Calculated properties

monoclinic SrTaZn4Sb4 (P2/m) was studied in MACE-MPA-0 (machine-learned potential) (remark: without LO-TO splitting), where its highest-frequency Γ mode without LO–TO splitting equals 165 cm-1.
Within PBEsol, orthorhombic Nb2ZrMoO8 (Pmm2) (-3% uniaxial strain along [010]) is found to have an average DOS within approximately ±0.4 eV of the Fermi level of 0.827 states/eV per atom, a strain-induced change in total energy of 8.183 meV per atom and an applied uniaxial stress (σ > 0 for tension) of -7.572 GPa.